Simulation summary

[PBEsol] B19 TiPt (Pmma), (110) surface, 4.7 Å film: surface energy per unit area = 1.80 J m-2